{"compound": "intermetallic Co2PtPd", "space_group": "P4/mmm", "method": "DFT (LDA)", "B0 [GPa]": 253}
{"compound": "intermetallic La10Ag8ZnPt", "space_group": "I4/mmm", "method": "r²SCAN+SOC", "remark": "doubtful: it includes the strain energy of another functional's geometry", "ΔEf [eV per atom]": -0.36}